We ran r2SCAN on a Zn atom (bonded to 4 O at 1.93 to 2.00 Å) (the lower in coupling of 2 such) in amorphous indium zinc oxide with an atomic In:Zn ratio of 1:5 (no defects, quench #2) (remark: such values missed their lab check; a learned potential made the glass) and found that its ⁶⁷Zn quadrupolar coupling constant C_Q is -8.2 MHz and its ηQ is 0.81.
We ran LAK on r²SCAN geometries on a Zn atom (bonded to 4 O; to 5 O without the defect; 2.74 Å from the defect) at interstitial H (charge -1; as H on metal; nearest metals Zn at 1.7 Å, Zn at 1.8 Å, In at 2.7 Å, Zn at 2.7 Å and Zn at 2.9 Å) in amorphous indium zinc oxide with an atomic In:Zn ratio of 1:3 (remark: such values missed their lab check; a learned potential made the glass; usually not the lowest form at this charge; the sign means little, as η is near 1) and found that its ⁶⁷Zn quadrupolar coupling constant C_Q is 26.8 MHz.
When a Zn atom (with a share of the trapped electrons; neighbours O at 1.98, 1.98 and 2.29 Å; nearest metal Zn at 2.51 Å; 2.93 Å from the defect) at interstitial H (charge -1; as a hydroxyl; nearest metals Ga at 2.3 Å, Zn at 2.5 Å, Zn at 2.8 Å, Zn at 2.9 Å and Zn at 3.0 Å) in amorphous gallium zinc oxide with an atomic Ga:Zn ratio of 1:1 is calculated with LAK on r²SCAN geometries (remark: such values missed their lab check; a learned potential made the glass; metals trap two of the electrons, and in HSE06 such forms are almost never as stable as charge +1; includes a lasting rearrangement of the glass), the ⁶⁷Zn quadrupolar coupling constant C_Q is 24.5 MHz and the ηQ is 0.60.
When a Zn atom (with a share of the trapped electrons; neighbours O at 2.02, 2.04 and 2.19 Å; nearest metal Ga at 2.64 Å; 1.73 Å from the defect) at an O vacancy (charge 0; the missing O was bonded to 1 In, 2 Ga and 1 Zn; nearest metals Ga at 1.5 Å, Zn at 1.7 Å, Ga at 2.4 Å, In at 2.5 Å and In at 3.5 Å) in amorphous InGaZnO4 (cooled at 270 K/ps) is calculated with LAK on r²SCAN geometries (remark: such values missed their lab check; a learned potential made the glass), the ⁶⁷Zn quadrupolar coupling constant C_Q is 19.4 MHz and the ηQ is 0.51.
When a Zn atom (bonded to 5 O; to 4 O without the defect; 3.58 Å from the defect) at an O vacancy holding two H (charge +2; as one H on metal and a hydroxyl; the missing O was bonded to 1 Ga and 3 Zn; nearest metals Ga at 1.7 Å, Zn at 2.1 Å, Zn at 2.2 Å, Zn at 2.7 Å and Ga at 3.0 Å) in amorphous InGaZnO_x (In/Ga/Zn molar ratio 1/3/2) is calculated with HSE06 on r²SCAN geometries (remark: such values missed their lab check; a learned potential made the glass; includes a lasting rearrangement of the glass), the ⁶⁷Zn quadrupolar coupling constant C_Q is 23.8 MHz.
We ran LAK on r²SCAN geometries on a Zn atom (bonded to 4 O; 3.91 Å from the defect) at interstitial H (charge +1; as a hydroxyl; nearest metals Zn at 2.3 Å, Zn at 2.4 Å, Zn at 2.4 Å, In at 2.5 Å and Ga at 3.0 Å) in amorphous InGaZnO_x (In/Ga/Zn molar ratio 4/2/3) (remark: such values missed their lab check; a learned potential made the glass) and found that its ⁶⁷Zn quadrupolar coupling constant C_Q is -18.6 MHz.
We ran LAK on r²SCAN geometries on a Zn atom (bonded to 5 O; 2.76 Å from the defect) at interstitial H (charge +1; as a hydroxyl; nearest metals Ga at 2.4 Å, In at 2.5 Å, Zn at 2.8 Å, Ga at 2.9 Å and In at 3.4 Å) in amorphous InGaZnO_x (In/Ga/Zn molar ratio 2/2/1) (remark: such values missed their lab check; a learned potential made the glass) and found that its ⁶⁷Zn quadrupolar coupling constant C_Q is -21.6 MHz.
We ran r2SCAN on a Zn atom (bonded to 4 O; 3.75 Å from the defect) at an O vacancy holding one H (charge -1; as H on metal; the missing O was bonded to 1 Ga and 3 Zn; nearest metals Zn at 1.4 Å, Zn at 1.4 Å, Zn at 1.6 Å, Zn at 3.4 Å and Zn at 3.4 Å) in amorphous InGaZnO_x (In/Ga/Zn molar ratio 1/3/6) (remark: such values missed their lab check; a learned potential made the glass; metals trap two of the electrons, and in HSE06 such forms are almost never as stable as charge +1) and found that its ⁶⁷Zn quadrupolar coupling constant C_Q is 21.4 MHz and its ηQ is 0.09.
When a Zn atom (bonded to 4 O; 2.92 Å from the defect) at an O vacancy holding two H (charge +2; as one H on metal and a hydroxyl; the missing O was bonded to 1 In and 3 Zn; nearest metals Zn at 1.7 Å, Zn at 2.2 Å, Zn at 2.2 Å, In at 2.5 Å and Zn at 3.0 Å) in amorphous InGaZnO_x (In/Ga/Zn molar ratio 2/1/3) is calculated with r2SCAN (remark: such values missed their lab check; a learned potential made the glass), the ⁶⁷Zn quadrupolar coupling constant C_Q is -17.7 MHz and the ηQ is 0.38.
We ran r2SCAN on a Zn atom (bonded to 4 O; 3.66 Å from the defect) at an O vacancy (charge 0; the missing O was bonded to 3 In and 1 Zn; nearest metals Zn at 1.6 Å, In at 1.9 Å, In at 2.5 Å, In at 2.9 Å and In at 3.1 Å) in amorphous InGaZnO_x (In/Ga/Zn molar ratio 3/1/2) (remark: such values missed their lab check; a learned potential made the glass; it may ionize in a larger cell) and found that its ⁶⁷Zn quadrupolar coupling constant C_Q is 31.0 MHz and its ηQ is 0.77.
We ran LAK on r²SCAN geometries on a Zn atom (bonded to 4 O; 2.92 Å from the defect) at interstitial H (charge -1; as H on metal; nearest metals Ga at 1.6 Å, Zn at 1.8 Å, Zn at 2.8 Å, Ga at 2.9 Å and Ga at 2.9 Å) in amorphous Ga-Zn oxide (Ga:Zn = 1:2) (remark: such values missed their lab check; a learned potential made the glass; usually not the lowest form at this charge) and found that its ⁶⁷Zn quadrupolar coupling constant C_Q is 15.3 MHz.
We ran LAK on r²SCAN geometries on a Zn atom (bonded to 3 O; to 4 O without the defect; 2.58 Å from the defect) at an O vacancy (charge 0; the missing O was bonded to 2 In and 2 Zn; nearest metals In at 2.0 Å, In at 2.2 Å, Zn at 2.6 Å, Zn at 3.1 Å and In at 3.7 Å) in amorphous InGaZnO_x (In/Ga/Zn molar ratio 2/1/2) (remark: such values missed their lab check; a learned potential made the glass; it may ionize in a larger cell; the sign means little, as η is near 1) and found that its ⁶⁷Zn quadrupolar coupling constant C_Q is 44.6 MHz.
We ran r2SCAN on a Zn atom (bonded to 4 O at 2.02 to 2.11 Å) in amorphous InGaZnO_x (In/Ga/Zn molar ratio 1/1/4) (no defects, quench #4) (remark: such values missed their lab check; a learned potential made the glass) and found that its ⁶⁷Zn quadrupolar coupling constant C_Q is 24.6 MHz and its ηQ is 0.29.
We ran LAK on r²SCAN geometries on a Zn atom (bonded to 4 O and 1 H; to 4 O without the defect; 1.85 Å from the defect) at interstitial H (charge -1; as H on metal; nearest metals Zn at 1.6 Å, Zn at 1.9 Å, Zn at 2.6 Å, Ga at 2.8 Å and Zn at 3.2 Å) in amorphous InGaZnO_x (In/Ga/Zn molar ratio 1/1/2) (remark: such values missed their lab check; a learned potential made the glass; usually not the lowest form at this charge) and found that its ⁶⁷Zn quadrupolar coupling constant C_Q is 14.9 MHz.
When a Zn atom (bonded to 3 O; to 4 O without the defect; 2.28 Å from the defect) at an O vacancy holding one H (charge -1; as H on metal; the missing O was bonded to 1 In and 3 Zn; nearest metals In at 1.9 Å, Zn at 1.9 Å, Zn at 2.3 Å, Zn at 2.4 Å and Zn at 3.6 Å) in amorphous indium zinc oxide with an atomic In:Zn ratio of 1:2 is calculated with LAK on r²SCAN geometries (remark: such values missed their lab check; a learned potential made the glass; it may ionize in a larger cell; metals trap two of the electrons, and in HSE06 such forms are almost never as stable as charge +1), the ⁶⁷Zn quadrupolar coupling constant C_Q is 21.8 MHz.
When a Zn atom (bonded to 4 O at 1.88 to 2.27 Å) in amorphous InGaZnO_x (In/Ga/Zn molar ratio 5/1/3) (no defects, quench #2) is calculated with r²SCAN with semicore states (remark: such values missed their lab check; a learned potential made the glass), the ⁶⁷Zn quadrupolar coupling constant C_Q is 42.9 MHz.